First-principles data

With HSE, we obtain for tristrontium aluminate(101) surface in I4/mmm, no. 139 (3.7 Å thick film) an average nearest-neighbor distance of 1.987 angstrom, an extent of the slab's atomic coordinates along the surface normal of 3.239 angstrom and a minimum atomic pair distance r_min of 1.759 angstrom.
With r²SCAN, we obtain for orthorhombic yttrium nickelate perovskite(100) surface (11.0 Å thick film) an average nearest-neighbor distance of 1.960 angstrom, an extent of the slab's atomic coordinates along the surface normal of 10.05 angstrom and a minimum atomic pair distance r_min of 1.832 angstrom.
Calculations on the (110) surface of ScPt2In in P4/mmm (21.9 Å film) with r²SCAN yield an average nearest-neighbor distance of 2.793 angstrom, an extent of the slab's atomic coordinates along the surface normal of 20.11 angstrom and a minimum atomic pair distance r_min of 2.688 angstrom.
Calculations on URh2Ge2(100) surface in P4/nmm, no. 129 (8.3 Å thick film) with GGA-PBEsol (remark: not the ground state) yield an average nearest-neighbor distance of 2.525 angstrom, an extent of the slab's atomic coordinates along the surface normal of 6.725 angstrom and a minimum atomic pair distance r_min of 2.417 angstrom.
Calculations on ZrV2B2(100) surface in I4/mmm, no. 139 (6.8 Å thick film) with GGA-PBEsol yield an average nearest-neighbor distance of 2.072 angstrom, an extent of the slab's atomic coordinates along the surface normal of 5.098 angstrom and a minimum atomic pair distance r_min of 1.689 angstrom.
With r²SCAN, we obtain for ZrTi4Ir(010) surface in C2/m, no. 12 (9.0 Å thick film) an average nearest-neighbor distance of 2.597 angstrom, an extent of the slab's atomic coordinates along the surface normal of 6.984 angstrom and a minimum atomic pair distance r_min of 2.523 angstrom.
With r²SCAN, we obtain for the (11-20) surface of Ti3Pt2NiSi3 in P3m1 (4.1 Å film) an average nearest-neighbor distance of 2.360 angstrom, an extent of the slab's atomic coordinates along the surface normal of 2.114 angstrom and a minimum atomic pair distance r_min of 2.252 angstrom.
Calculations on the (100) surface of InGaAs2 in P-4m2 (14.5 Å film) with HSE yield an average nearest-neighbor distance of 2.520 angstrom, an extent of the slab's atomic coordinates along the surface normal of 13.10 angstrom and a minimum atomic pair distance r_min of 2.439 angstrom.
Calculations on the (110) surface of Zr3RuO in Cmcm (6.3 Å film) with GGA-PBEsol yield an average nearest-neighbor distance of 2.289 angstrom, an extent of the slab's atomic coordinates along the surface normal of 5.154 angstrom and a minimum atomic pair distance r_min of 2.123 angstrom.
Calculations on a freestanding sheet of Ga2SnI6 in R3, no. 146 (number of layers: 4) with HSE06+D3 yield an average nearest-neighbor distance of 2.635 angstrom, a thickness between the outermost atoms of 28.24 angstrom and an avg. interlayer spacing of 7.993 angstrom.
Calculations on In5P2Sb3(010) surface in Immm, no. 71 (5.8 Å thick film) with r²SCAN yield an average nearest-neighbor distance of 2.776 angstrom, an extent of the slab's atomic coordinates along the surface normal of 4.549 angstrom and a minimum atomic pair distance r_min of 2.619 angstrom.
Calculations on the (001) surface of MnCo4Ge6 in I-42m (4.3 Å film) with GGA-PBEsol yield an average nearest-neighbor distance of 2.367 angstrom, an extent of the slab's atomic coordinates along the surface normal of 3.658 angstrom and a minimum atomic pair distance r_min of 2.282 angstrom.
With GGA-PBEsol, we obtain for CaHgBr2(11-20) surface in R-3m, no. 166 (10.4 Å thick film) an average nearest-neighbor distance of 2.890 angstrom, an extent of the slab's atomic coordinates along the surface normal of 8.552 angstrom and a minimum atomic pair distance r_min of 2.723 angstrom.
Calculations on Bi2AsS(11-20) surface in R-3m, no. 166 (6.0 Å thick film) with r²SCAN yield an average nearest-neighbor distance of 2.731 angstrom, an extent of the slab's atomic coordinates along the surface normal of 4.252 angstrom and a minimum atomic pair distance r_min of 2.674 angstrom.
Calculations on AgZn2BO4(100) surface in I-42m, no. 121 (11.8 Å thick film) with r²SCAN yield an average nearest-neighbor distance of 1.705 angstrom, an extent of the slab's atomic coordinates along the surface normal of 11.17 angstrom and a minimum atomic pair distance r_min of 1.429 angstrom.
With r²SCAN, we obtain for CaYTeSe(11-20) surface in R3m, no. 160 (6.3 Å thick film) an average nearest-neighbor distance of 2.898 angstrom, an extent of the slab's atomic coordinates along the surface normal of 4.654 angstrom and a minimum atomic pair distance r_min of 2.799 angstrom.
With GGA-PBEsol, we obtain for the (110) surface of AgCl in P42/mnm (12.5 Å film) an average nearest-neighbor distance of 2.493 angstrom, an extent of the slab's atomic coordinates along the surface normal of 9.997 angstrom and a minimum atomic pair distance r_min of 2.424 angstrom.
Calculations on the (10-10) surface of Ti3Ir2Ge3 in P-62m (6.1 Å film) with r²SCAN yield an average nearest-neighbor distance of 2.548 angstrom, an extent of the slab's atomic coordinates along the surface normal of 4.095 angstrom and a minimum atomic pair distance r_min of 2.498 angstrom.
With HSE, we obtain for MgZn2O3(010) surface in Cc, no. 9 (14.5 Å thick film) an average nearest-neighbor distance of 1.940 angstrom, an extent of the slab's atomic coordinates along the surface normal of 12.88 angstrom and a minimum atomic pair distance r_min of 1.849 angstrom.
Calculations on Tl2SeI4(101) surface in I4/mmm, no. 139 (11.7 Å thick film) with HSE yield an average nearest-neighbor distance of 3.005 angstrom, an extent of the slab's atomic coordinates along the surface normal of 9.143 angstrom and a minimum atomic pair distance r_min of 2.742 angstrom.
With GGA-PBEsol, we obtain for La3MnGa3Ge2(10-10) surface in P-62m, no. 189 (18.7 Å thick film) (remark: not the ground state) an average nearest-neighbor distance of 2.765 angstrom, an extent of the slab's atomic coordinates along the surface normal of 17.28 angstrom and a minimum atomic pair distance r_min of 2.661 angstrom.
Calculations on a film with its surfaces parallel to the (100) planes of RuRh4Pt4 (slab thickness of about 8 Å, indexed in the ordered cell, Pt atoms nearest the surface replaced with Pd) with GGA-PBEsol yield an average nearest-neighbor distance of 2.602 angstrom, a thickness between the outermost atoms of 6.650 angstrom and a shortest interatomic distance between a substituted site and the remainder of the film of 2.695 angstrom.
Calculations on V11Cr(010) surface in Cmmm, no. 65 (6.3 Å thick film) with r²SCAN yield an average nearest-neighbor distance of 2.493 angstrom, an extent of the slab's atomic coordinates along the surface normal of 4.128 angstrom and a minimum atomic pair distance r_min of 2.461 angstrom.
With r²SCAN, we obtain for TiTaZnC(11-20) surface in R3m, no. 160 (4.6 Å thick film) an average nearest-neighbor distance of 2.176 angstrom, an extent of the slab's atomic coordinates along the surface normal of 3.146 angstrom and a minimum atomic pair distance r_min of 2.006 angstrom.